According to MACE-MPA-0 (machine-learned potential), the titanium gallium carbide Ti6Ga2C (P-62m) has a lowest Γ-point phonon frequency excluding acoustic modes (imaginary reported as negative) of 78.06 cm-1. According to DFT-PBEsol, ordered IrIn0.5Ga0.5 (P4/mmm) has a lowest Γ-point phonon frequency excluding acoustic modes (imaginary reported as negative) of 66.96 cm-1. At the r²SCAN+rVV10 level, PbSiC3 (R-3m) shows a lowest Γ-point phonon frequency excluding acoustic modes (imaginary reported as negative) of -489.5 cm-1. At the DFT-r2SCAN level, AlLiO8Te2 (C2/m) (lattice parameters set to LiAlSe2O8 values) shows a lowest Γ-point phonon frequency excluding acoustic modes (imaginary reported as negative) of 110.2 cm-1, an orientationally averaged electronic relative permittivity ε_r,∞ of 3.526 and a zero-frequency electronic refractive index (directional average) of 1.878. At the DFT-PBEsol level, L12 AgPt3 (Pm-3m) (ε_[110] = +2%, uniaxial) shows a lowest Γ-point phonon frequency excluding acoustic modes (imaginary reported as negative) of 116.1 cm-1. According to AM05, c-boron nitride (applied [110]–[001] shear of +2.25%) has a lowest Γ-point phonon frequency excluding acoustic modes (imaginary reported as negative) of 1023 cm-1. At the MACE-MPA-0 (machine-learned potential) level, the calcium ruthenium oxide CaRuO4 (I4_1/a) (+1% isotropic strain within the (001) plane) shows a lowest Γ-point phonon frequency excluding acoustic modes (imaginary reported as negative) of 80.67 cm-1. At the DFT-PBEsol level, the zirconium arsenide Zr2As (I4/mmm) shows a lowest Γ-point phonon frequency excluding acoustic modes (imaginary reported as negative) of 96.69 cm-1.